| Compound | System | Functional | Remark | Et − EV (0/-1, o-HfO2) [eV] | Et − EV (-1/-2, o-HfO2) [eV] |
|---|---|---|---|---|---|
| missing oxygen atom near the interface of o-HfO2(100) on a-SiO2 | at a depth of 4.5 Å inside the orthorhombic HfO2, measured from interface 2, with 3 Hf nearest neighbours | TASK | one site in one model; a metastable level in HSE06; the same calculation in HSE06 missed its lab check | 4.97 | 4.93 |